Formula; Symmetry; System; Method; Result
zinc-blende AlAs; F-43m; face: (0 0 1); r2SCAN+rVV10; surface energy γ of the (001) face with its energetically favored termination 1.33 J/m2
GaAuTe2; P-4m2; face: (0 0 1); r2SCAN+rVV10; surface energy γ of the (001) face with its energetically favored termination 0.23 J/m2
zinc-blende ruthenium monocarbide; -; face: (0 0 1); r2SCAN+rVV10; "surface energy γ of the (001) face with its energetically favored termination 3.33 J/m2; Φ_(001) (most stable termination) 5.50 eV"
Al4RhBa; Pmma; face: (0 0 1); DFT (r2SCAN); "surface energy γ of the (001) face with its energetically favored termination 0.30 J/m2; Φ_(001) (most stable termination) 2.24 eV"
YZr2VO8; I-42m; face: (0 0 1); DFT (r2SCAN); surface energy γ of the (001) face with its energetically favored termination 0.79 J/m2
Al2YLaO6; Pbcm; face: (0 0 1); DFT (r2SCAN); surface energy γ of the (001) face with its energetically favored termination 1.53 J/m2
Ga2SiTe; P-4m2; face: (0 0 1); r2SCAN+rVV10; surface energy γ of the (001) face with its energetically favored termination 0.69 J/m2